Computed values

## MgZnS2 [R3m]
r2SCAN+D3(BJ) results
remark: doubtful: it includes the strain energy of another functional's geometry
formation energy: -1.36 eV/atom